{"compound": "La2SeSO2", "space_group": "Cmc21", "method": "AM05", "remark": "doubtful: it includes the strain energy of another functional's geometry", "energy of mixing from LaSO and LaSeO in the Cmce structure [meV/atom]": 3.086}